## Pt9In2Bi [P4/mmm], neutral Bi-on-In antisite, 24-atom cell, from the pure elements
HSE06 results
remark: doubtful: it includes the strain energy of another functional's geometry
E_f: 1.48 eV

## Co4Ni4Cu5Ru [Pm]
PBEsol results
E_form: 0.09 eV/atom